Relaxed structures from a DFT study of the aqueous cleavage of the Al-O bond of Al(OH)2(H2O)-OAl(OH)2(H2O) (a cluster model of Al2O3) by HBr; 3 further explicit waters, its parts already together

They can include metastable forms and fragments. Learned potentials proposed many of the starting structures.

An intermediate (2 Al, 1 Br, 15 H and 10 O atoms, singlet), relaxed in B3LYP-D4 in a continuum of water:
28
pbc="F F F"
O 1.511 -1.387 -2.184
Al -0.001 -1.213 -0.91
O -0.617 -2.772 -1.529
O 1.058 -2.056 0.503
O 0.798 0.396 -0.352
Al 0.786 1.245 1.294
O -1.492 -0.947 0.343
O -1.001 1.38 1.363
O 1.743 2.648 0.869
Br 0.605 2.469 4
O 1.489 -0.143 2.151
O -1.969 2.042 -1.091
O -0.976 -0.122 -2.214
H 1.595 -2.251 -2.621
H -1.568 -2.916 -1.444
H 0.696 -2.877 0.871
H 1.262 -1.424 1.277
H -1.455 -0.07 0.847
H -1.354 1.733 2.194
H 1.058 0.979 -1.08
H 1.856 3.278 1.595
H 2.4 -1.137 -1.883
H 1.433 -0.129 3.117
H -1.674 -0.583 -2.706
H -1.544 2.856 -1.402
H -1.645 1.917 -0.16
H -1.378 0.73 -1.849
H -1.617 -1.648 1.001

The products' complex (2 Al, 1 Br, 15 H and 10 O atoms, singlet), relaxed in B3LYP-D4 in a continuum of water:
28
pbc="F F F"
O 0.897 2.083 -1.082
Al -0.682 1.94 -1.883
O -0.729 0.277 -2.496
O -1.042 3.184 -3.056
O -1.883 2 -0.576
Al -0.051 -0.976 1.208
O -1.69 -0.036 0.915
O -0.303 -0.456 3.123
O 0.144 -1.304 -0.657
Br -1.567 -3.065 1.568
O 2.774 -1.985 -0.654
O 0.925 0.672 1.039
O 1.439 -1.896 1.652
H 1.7 1.981 -1.612
H -1.528 -0.031 -2.946
H -0.429 3.312 -3.793
H -0.234 -0.7 -1.385
H -1.197 -0.256 3.447
H 0.12 -1.023 3.789
H 1.065 -1.561 -0.912
H -2.473 -0.588 0.765
H -1.994 2.823 -0.079
H 2.437 -2.039 0.286
H 2.986 -2.896 -0.906
H 0.883 1.287 1.786
H 0.94 1.232 0.175
H -1.771 0.814 0.324
H 1.265 -2.795 1.962

The reactants' complex (2 Al, 1 Br, 15 H and 10 O atoms, singlet), relaxed in B3LYP-D4 in a continuum of water:
28
pbc="F F F"
O -2.004 -0.105 1.861
Al -1.196 0.583 0.198
O -2.549 1.713 -0.087
O -0.3 1.233 -1.435
O 0.224 -0.627 0.502
Al 1.273 -1.47 -0.7
O -0.139 1.888 1.194
O 2.503 -2.463 0.019
O 1.984 -0.051 -1.492
Br 0.306 -1.371 3.659
O 0.03 -2.282 -1.654
O 2.38 1.881 0.425
O -2.018 -0.882 -0.833
H -2.597 0.505 2.329
H -3.418 1.453 0.243
H -0.82 1.161 -2.251
H 2.558 -0.136 -2.266
H 0.84 1.923 0.952
H 2.262 -3.347 0.327
H 0.403 -0.845 1.448
H 0.61 0.856 -1.631
H -1.398 -0.501 2.548
H 0.192 -2.534 -2.573
H -2.657 -0.614 -1.511
H 2.37 1.178 -0.273
H 2.982 1.552 1.11
H -1.345 -1.496 -1.271
H -0.475 2.798 1.163
